[LAK on r2SCAN geometries] amorphous InZnO_x (In/Zn = 1/2), O atom (bonded to 1 In and 2 Zn; 2.83 Å from the defect) at interstitial H (charge -1; as a hydroxyl; nearest metals Zn at 2.4 Å, In at 2.4 Å, In at 2.8 Å, Zn at 3.0 Å and In at 3.0 Å) (remark: such values missed their lab check; a learned potential made the glass; it may ionize in a larger cell; metals trap two of the electrons, and in HSE06 such forms are almost never as stable as charge +1): C_Q (e²qQ/h) of ¹⁷O = 4.77 MHz
[GGA-PBEsol] rocksalt titanium mononitride [Fm-3m, #225], C replacing N (remark: not checked against measurements): relaxation volume ΔV_rel = 1.2 Å^3, biaxial strain coefficient of the formation energy, (001) plane, tensile strain positive = -35 meV/%, dE_f/dε (uniaxial stress ∥ [100], tensile ε > 0) = -15 meV/%
[r2SCAN+rVV10] Ru(0001) (clean), loss peak (mostly the symmetric C-H stretch of CH3 bonded to O) in the infrared difference spectrum (after less before, reacting groups only, field normal to the surface, 20 cm-1 line width) of the step OMe* + H* → MeOH (earlier: MeOH dissociates at a bond to H), 1.0 nm² cell (remark: not checked against measurements; the product may have lower forms): IR band strength lost per cell, taken as that of one line with the same peak amplitude = 12 km/mol
[transition-state theory on ωB97M-V//r2SCAN+rVV10] amorphous Si3N4 with 4.3 NH2 and 4.3 NH per nm², reaction Mo(CO)6 → MoC6O6(NH2)* (in which the surface's Si-N bond parts, with what it took from the surface in brackets) at a full inhibitor layer of 2,2,6,6-tetramethyl-3,5-heptanedione (enol) (bound by Hthd + NH2* → C11H19O2* + NH3; 1.7 per nm²), 1.16 nm² cell, gas at 10 Pa (remark: not checked against measurements; from a constrained structure, not a true saddle; its edge-sharing tetrahedra may be unusually reactive; one patch of a glass that a learned potential made; the final products' energy is unknown; the slab has a lower form; with estimated vibrations): common logarithm of the net per-site reaction rate in s⁻¹ at 150 °C, competition from other reactions ignored = -51.7, common logarithm of the net per-site reaction rate in s⁻¹ at 250 °C, competition from other reactions ignored = -41.9, common logarithm of the net per-site reaction rate in s⁻¹ at 350 °C, competition from other reactions ignored = -35.2
[HSE06 on r2SCAN geometries] gallium(III) nitride [F-43m, #216], four-layer hexagonal inclusion on (111), both faces together (remark: not checked against measurements): fault energy per unit area = -136 mJ/m²
[ωB97M-V//r2SCAN+rVV10] SiH2Cl2 adsorbed on hydroxylated monoclinic ZrO2(-111), with 4.5 bridging OH per nm², coverage 0.75 per nm², intact (remark: not checked against measurements; at best metastable, as a reacted form is lower in r2SCAN+rVV10; a bond of the surface opens): adsorbate binding energy Eb (more negative = stronger binding) = -1.90 eV
[r2SCAN+rVV10 on rescaled r2SCAN geometries] titanium disilicide [Cmcm, #63], bound F–vacancy pair, with the vacancy on the Si site,, the lowest of the inequivalent Si sites, F next to 3 Ti and 3 Si, including the vacancy's formation, F taken from HF with release of H2, removed Si referred to the pure element (remark: not checked against measurements): heat of solution without zero-point correction = 1.49 eV, solution energy including r2SCAN zero-point energy = 1.43 eV
[HSE06-D3(BJ) on r2SCAN+rVV10 geometries] 180°-twisted heterobilayer of PtSe2 atop HfS2 with the stacking sequence AbC BaC, sites lettered from the bottom, anions in capitals, strained to a common lattice (remark: not checked against measurements; sensitive to the layer spacing, which this method didn't relax): total energy relative to the AbC AcB stacking = 18.58 meV per unit cell
[optB88-vdW//r2SCAN+rVV10] bare W(110) slab, reaction SiMe2(C2H4CF3)(NMe2) → SiC6H13NF3* + CH3* (SiMe2(C2H4CF3)(NMe2) = (dimethylamino)dimethyl(3,3,3-trifluoropropyl)silane), 1.13 nm² cell (remark: not checked against measurements): ΔE_rxn (separated reactants → adsorbed products, surface annealed) = -2.54 eV
[harmonic transition-state theory on RPBE//rev-vdW-DF2] loss of one N atom from adsorbed NH2N to the Rh(211) surface, leaving NH2* and N*: lg(k_fwd/s⁻¹) at 200 °C = 6.0, lg(k_fwd/s⁻¹) at 300 °C = 7.1, lg(k_fwd/s⁻¹) at 400 °C = 7.8, log10 of the site-normalized backward rate constant in s⁻¹ at unit coverages, 300 °C = -6.1
[harmonic transition-state theory on rev-vdW-DF2] the reaction Cu(Me-amd)* → Cu* + Me-amd* on Cu(111), Me-amd: N,N'-dimethylacetamidinate (remark: this method missed its lab check on barriers; the saddle has no imaginary mode on a rigid slab): lg(k_fwd/s⁻¹) at 200 °C = 11.3, lg(k_fwd/s⁻¹) at 300 °C = 11.5, lg(k_fwd/s⁻¹) at 400 °C = 11.7, log10 of the site-normalized backward rate constant in s⁻¹ at unit coverages, 300 °C = 11.3, log10 of the reaction probability per incident gas molecule at 300 °C = 0.0
[r2SCAN+rVV10] one N2 molecule on free-standing monolayer 1H-MoS2 with one Mo vacancy, chemisorbed (remark: one such state, which may not be the lowest): COM distance from the sheet midplane = 1.51 angstrom, in-plane c.m. offset from the middle of the defect = 0.81 angstrom, acute angle between the molecule's axis and the sheet's normal = 53 degrees, Bader charge of the molecule = -0.97 e, minimum molecule–sheet distance d(N_mol–S_sheet) = 1.69 angstrom, minimum molecule–sheet distance d(N_mol–Mo_sheet) = 2.34 angstrom
[r²SCAN] diamond cubic elemental silicon [Fd-3m, #227], Au on a lattice site complexed with Te on a lattice site, net spin 2 μB at charge +1 and 1 μB at charge 0 (remark: the spin is unsure; such energies were too low in their lab check): vertical emission energy for recombination of a conduction band electron with the defect in charge state +1 = 0.38 eV, vertical photoionization energy for electron emission from charge state 0 = 0.62 eV, Eem^vert (h⁺ capture, initial q = 0) = 0.15 eV, vertical photoionization energy for hole emission from charge state +1 = 0.40 eV
[ωB97M-V//ωB97X-D3(BJ)] the gas-phase dissociation nPrNH2⁺ → CH3CH2CHNH2⁺ + H, parent molecule: propylamine (remark: not checked against measurements): dissociation energy D_0 = 0.71 eV
[HSE] hafnium zirconate [P-1, #2], Ta at an interstitial site, an ordered alloy, with the pure elements as reservoirs (remark: a lower state may be missing; an unsure finite-size correction; a hybrid suits this metal reservoir poorly; not checked against measurements): charge-state +5 formation energy (EF at the VB maximum) = -11.23 eV
[LAK on r2SCAN geometries] amorphous GaZnO_x (Ga/Zn = 1/1), Zn atom (neighbours O at 1.95, 1.96, 1.97 and 2.08 Å; nearest metal Ga at 3.09 Å; 4.89 Å from the defect) at an O vacancy (charge +1; the missing O was bonded to 1 Ga and 3 Zn; nearest metals Ga at 1.8 Å, Zn at 2.1 Å, Zn at 2.7 Å, Ga at 2.8 Å and Zn at 3.1 Å) (remark: a learned potential made the glass; this form is never the stable one in HSE06): s-orbital spin population in the atom's PAW sphere = 0.003 electrons, atomic p spin population (PAW sphere) = 0.002 electrons, spin-up minus spin-down d occupation in the atom's PAW sphere = 0.003 electrons
[DD-PBE0 on HSE06 geometries] m-hafnium dioxide, native O interstitial complexed with a native O interstitial, charge +1, spin 1/2, about C1 symmetry, nucleus: Hf with 8 O at 2.04 to 2.82 Å, 2.82 Å from the atom with the most spin: site spin magnetisation (Voronoi-cell integration) = -0.001 electrons
[r2SCAN+rVV10] uncovered Ir(111) surface, reaction B2H6 → H* + B2H5* (dissociative adsorption), 1.02 nm² cell (remark: not checked against measurements; other bonds change too): product energy referenced to the separated reactants = -3.24 eV
[r²SCAN] wurtzite ZnO with Mg on 50% of the cation sites, (0001) film at +1% biaxial strain, one quasi-random Zn24Mg24O48 cell, uniform polarization reversal through the layered hexagonal structure (remark: the same calculation in r2SCAN+rVV10 missed its lab check; real films switch at far lower fields): intrinsic Ec from the steepest slope of the path (forward) = 16.7 MV/cm, ideal coercive field from the steepest point of the switching energy profile, backward = 17.0 MV/cm
[B2GP-PLYP-D3(BJ)//ωB97X-D3(BJ)] gas-phase dissociative electron attachment e⁻ + B(CH2tBu)Cl2 → B(CH2tBu)Cl + Cl⁻ (remark: not checked against measurements): Eth (thermochemical, 0 K) = 1.56 eV
[ωB97M-V//r2SCAN+rVV10] SiF4 on the clean, siloxane-closed (0001) surface of α-quartz SiO2, coverage 0.70 per nm², intact (remark: not checked against measurements): adsorbate binding energy Eb (more negative = stronger binding) = -0.27 eV
[ωB97X-D3(BJ)] gaseous Zn(NH2NH)(CH3): total dipole moment = 1.34 D
[ωB97X-D3(BJ)] post-reaction complex of the ligand exchange MoO2Br2 + AlH(CH3)2 → MoH(O)2Br + Al(CH3)2Br in the gas phase, singlet: scissile Mo–Br bond distance = 2.57 angstrom, MBO of the Mo–Br bond that breaks in the reaction = 0.80, scissile Al–H bond distance = 3.99 angstrom, MBO of the Al–H bond that breaks in the reaction = 0.00, Mo-H bond distance (bond that forms during the reaction) = 1.68 angstrom, Mayer bond index of the Mo-H bond that the reaction creates = 0.92
[r2SCAN+rVV10] P21/c monoclinic phase of ZrO2 with Mg dopants at 3.12% of cation sites and charge-neutralizing O vacancies at 1.56% of sites, stress-free, one quasi-random Zr31MgO63 cell: mean net Bader charge of Mg = 1.77 e, mean net Bader charge of Zr = 2.68 e, mean net Bader charge of O = -1.35 e